Simulation summary

monoclinic Ga4SeS3 (space group Cm), 2D form, 3L by PBEsol+D3(BJ) (remark: doubtful) -> IP 5.7 eV
Hf4S4TeSe3, 2D form by GGA-PBEsol -> IP 5.3 eV
(11-20) rhombohedral lithium gallium selenide surface (space group R3m), 10.1 Å thick film by DFT-LDA -> IP 5.8 eV
HgZnSe2 (space group P3m1), (11-20) surface, 6.2 Å film by GGA-PBEsol -> IP 5.7 eV
zinc-blende SiGe (space group F-43m), (110) surface, 4.0 Å film, hydrogen-capped by HSE06@PBE -> IP 5.4 eV
(001) orthorhombic Nb3N5 surface (space group Cmcm), 5.2 Å thick film by DFT-LDA -> IP 5.5 eV
W2MoS3Se3 (space group Cm), sheet, 2 layers by PBE+D3(BJ) (remark: doubtful) -> IP 5.3 eV
(100) orthorhombic In5P2As2Sb surface (space group Imm2), 4.4 Å thick film by PBE+D3(BJ) -> IP 5.1 eV
(010) monoclinic GeSi2N4 surface (space group P21/m), 4.4 Å thick film by HSE06@PBE -> IP 6.8 eV
Ga2TeSe (space group P3m1), sheet, 2 layers by HSE06@PBE -> IP 5.3 eV
(101) tetragonal bismuth oxytelluride surface (space group I4/mmm), 3.8 Å thick film by r²SCAN -> IP 4.7 eV
(010) monoclinic zirconia surface, 5.2 Å thick film by GGA-PBE -> IP 3.9 eV